Simulation summary

crystal & space group & case & method & remark & result \\
\hline
amorphous InGaZnO4 of low density (5.24 g/cm³) & - & O atom (neighbours Ga at 1.87 Å (which has 3 O), In at 2.12 Å (4 O), In at 2.16 Å (4 O); 1.98 Å from the defect) at an O vacancy (charge +1; the missing O was bonded to 1 In, 1 Ga and 1 Zn; nearest metals Ga at 1.5 Å, Zn at 2.0 Å, In at 2.4 Å, Zn at 3.0 Å and In at 3.6 Å) & HSE06 on r2SCAN geometries & not checked against measurements; a learned potential made the glass; this form is never the stable one in HSE06 & ¹⁷O Fermi contact term -54.5 MHz; ¹⁷O hyperfine coupling A_xx (smallest-magnitude principal value) -42.0 MHz; intermediate-magnitude principal value of the ¹⁷O hyperfine tensor -42.8 MHz; ¹⁷O hyperfine tensor eigenvalue of greatest magnitude -78.8 MHz \\
Si(100)-(2×1) with the dangling bond of every dimer atom saturated by one F & - & O atom (in C7H5CoO2; bonded to C, and to Si of the surface) of reacted CoCp(CO)2 (inserted into a surface Si-Si bond), coverage 0.85 per nm² & r2SCAN+rVV10 & other products may be lower & length of the O–C bond 1.38 Å; adsorbate–surface O–Si bond length 1.64 Å; height relative to the topmost heavy atom of the surface before adsorption -0.5 Å \\
m-HfO2 & - & nitrogen–niobium defect pair (N_i–Nb_Hf), charge 0, at a 3-fold site of O, C1 symmetry, local vibrational mode: the only one, mainly a stretch of O-N & PBEsol at r2SCAN's lattice & its lab check passed, but had no case like this; the structure may be metastable in r2SCAN & harmonic vibrational frequency 947 cm-1 \\
hydroxylated α-cristobalite SiO2(101) (single silanols, 4.9 OH/nm²) & - & N atom (in C4H12N2Sn; bonded to 2 C and Sn) of the adsorbed product of the step O-Sn(NMe2)3* + H → O-Sn(NMe2)2* + HNMe2 (earlier: Sn(NMe2)4 binds at O-H and loses NMe2 as HNMe2), coverage 0.61 per nm² & PBEsol ΔSCF on r2SCAN+rVV10 geometries & not checked against measurements; the product may have lower forms; about the mean of a spin-split line & N 1s binding energy shift with respect to N bound to 2 C and one Sn in gas-phase TDMASn 0.16 eV \\
4H-SiC & - & hydrogen–nitrogen defect pair (H_i–N_C), 4H polytype, charge 0, on the C site with 4 Si at 1.89 Å, atom: C with 4 Si at 1.89 to 1.90 Å, 3.1 Å from the defect & r2SCAN ΔSCF & such values missed their lab check & C 1s core-level shift relative to the same site in the perfect crystal 0.17 eV; C 1s XPS chemical shift vs. the mean of all carbon sites in the defect-free crystal 0.15 eV; initial-state contribution to the C 1s core-level shift relative to the same site in the perfect crystal 0.18 eV; final-state relaxation contribution to the C 1s BE shift from the perfect-lattice value at the same site -0.01 eV \\
dissociation step *CH2NC → *CH2 + *CN on the (111) facet of Cu & - & - & optB88-vdW//rev-vdW-DF2 & not checked against measurements & reaction energy for separately adsorbed reactants and products 0.32 eV \\
amorphous mixed oxide of indium, gallium and zinc in the atomic proportions 1:1:4 & - & O atom (bonded to 4 Zn; to 3 Zn without the defect; 3.91 Å from the defect) at an O vacancy holding one H (charge -1; as H on metal; the missing O was bonded to 4 Zn; nearest metals Zn at 1.1 Å, Zn at 1.6 Å, Zn at 2.2 Å, Zn at 3.2 Å and Zn at 3.3 Å) & r2SCAN meta-GGA & not checked against measurements; a learned potential made the glass; metals trap two of the electrons, and in HSE06 such forms are almost never as stable as charge +1; includes a lasting rearrangement of the glass; without the cell's charged background, about 0.2 eV higher per unit of positive charge; with the core hole its sign may differ & initial-state O 1s core-level binding energy shift relative to the O average in the defect-free film -0.20 eV; initial-state O 1s core-level binding energy shift relative to the same atom in the defect-free structure 0.46 eV \\
clean Mo(110) surface & - & Cl atom (in BCl2; bonded to B, and to 2 Mo of the surface) of the adsorbed product of the step BCl3 → BCl2* + Cl*, coverage 0.89 per nm² & r2SCAN on r2SCAN+rVV10 geometries & the product may have lower forms & Bader atomic charge q(Cl) in the electronic ground state -0.69 e; Bader charge of Cl with the core hole (hole charge included) -0.14 e; extra electrons in the adsorbate's Bader volumes with the core hole relative to the ground state (overestimate of charge transfer) 0.67 \\
the aqueous cleavage of the Si-N bond of Si(NH2)3-NHSi(NH2)3 (a cluster model of silicon nitride) by F⁻ & - & 3 further explicit waters, etchant at 1 mol/L, associative path & ωB97M-V/SMD//B3LYP-D4 & this method missed its lab check & Gibbs free energy of the reactant complex relative to the separated reactants at 25 °C 29.5 kJ mol⁻¹; first transition-state free energy referenced to the reactants at infinite separation (silicon–fluorine bond formation, 25 °C) 70.2 kJ mol⁻¹; ΔG of the first intermediate (adduct) vs. separated reactants at 25 °C 49.4 kJ mol⁻¹; Gibbs free energy of the second transition state (H transfer) relative to the separated reactants at 25 °C 77.5 kJ mol⁻¹; Gibbs free energy change from the separated reactants to the second intermediate, an adduct, at 25 °C 65.0 kJ mol⁻¹; ΔG‡ for Si-N bond cleavage via TS3 measured from the separated reactants at 25 °C 72.8 kJ mol⁻¹ \\
Al & Fm-3m & free-standing (111) nanofilm (thickness 0.69 nm), 3 atomic layers, with 7.3 Cl atoms/nm² adsorbed in an ordered layer on the top face, 300 K, current along [10-1] & r2SCAN meta-GGA & not checked against measurements; partly reconstructed from the ideal cut; the adsorbed atoms are so close that they probably repel and overlap & G_ball/W 13.3 G₀/nm; G_ballistic/A 1.49 ×10¹⁵ S/m²; (G_bal/A)/(G_bal/A)_bulk 1.09; conductivity ratio σ/σ_bulk assuming equal, constant relaxation times 0.941; ballistic conductance ratio G/G_clean (same crystallographic direction) 1.25 \\
B-doped wurtzite GaN with B on 8.33% of cation sites & - & stress-free, one quasi-random Ga44B4N48 cell & r2SCAN+rVV10 & - & Ga effective coordination number 4.0; average bond length l_av of Ga 1.938 Å; B effective coordination number 3.9; average bond length l_av of B 1.650 Å; N effective coordination number 3.7; average bond length l_av of N 1.889 Å \\
Ir(331) surface vacancy (fcc) & - & ideal cut & DFT (PBEsol) & not checked against measurements & energy of formation, E_f, measured from the bulk 0.82 eV \\